Computed values

## In5Ni (I4/mcm, no. 140), germanium substitutional on indium (10-fold site), 1 of 20 replaced
PBEsol results
remark: doubtful
density of states within about 0.4 eV of the Fermi level: 0.342 states/eV per atom

## TiCoAl5 (P4/mmm), neutral Co-on-Al antisite (11-fold site), 28-atom cell
HSE06 results
density of states within about 0.4 eV of the Fermi level: 0.306 states/eV per atom

## MnFe2Ni (R-3m), (11-20) surface, 7.3 Å film
PBEsol results
remark: doubtful
density of states within about 0.2 eV of the Fermi level: 1.261 states/eV per atom
spin polarisation near the Fermi level: -16.38 %
largest spin moment on one atom: 3.348 μB

## Ag8Sc (I4/mmm, no. 139)
HISS results
density of states within about 0.2 eV of the Fermi level: 0.330 states/eV per atom

## Ga5P2Sb3(100) (Imm2, no. 44), 6.2 Å thick
r²SCAN-L results
remark: doubtful: it includes the strain energy of another functional's geometry
surface energy: 0.61 J/m²

## Zn4CdTe5 (I-4, no. 82), neutral zinc monovacancy, 30-atom cell, chemical potentials of the pure elements
r²SCAN+SOC results
remark: doubtful: it includes the strain energy of another functional's geometry
formation energy: 2.44 eV

## GaB3P4 (Amm2, no. 38)
r2SCAN results
formation energy: -0.17 eV per atom

## Na2AgP (Cmcm), Cd substituting for Na, 1 in 16
r2SCAN results
substitution energy: 1.38 eV

## ZrHfSbAs(11-20) (P-3m1, no. 164), 9.7 Å thick
vdW-DF3-opt1 results
work function: 4.20 eV

## Be2CdSe3 (Cc, no. 9)
HSE06 results
mean electron effective mass: 0.22 electron masses

## NiAs-type scandium monotelluride(11-20), 14.1 Å thick
r²SCAN+SOC results
work function: 3.36 eV

## BiZnTi6 (P-6m2, no. 187)
WC results
density of states within about 0.4 eV of the Fermi level: 1.248 states/eV per atom

## In3Ru, (100)-oriented slab, thickness ~7 Å, Ga replacing the outermost In atoms
r2SCAN results
work function: 4.09 eV

## SnAu3Cu2 (P1, no. 1)
PET-OMAD-S (machine-learned potential) results
remark: doubtful: the cells may differ in a second way, such as a distortion that only some of them made, so their differences needn't come from the stated change
volume: 16.2 Å³ per atom

## BiNbZr3 (C2/m, no. 12)
PBEsol results
density of states within about 0.2 eV of the Fermi level: 0.952 states/eV per atom
shear modulus (Hill average): 43.66 GPa
Young's modulus (Hill average): 115.2 GPa
Poisson's ratio (Hill average): 0.319
longitudinal speed of sound in a polycrystal: 4.344 km/s
transverse speed of sound in a polycrystal: 2.241 km/s

## RhMgRbCl6(11-20) (P312, no. 149), 6.2 Å thick
HSE06 results
ionization potential: 8.02 eV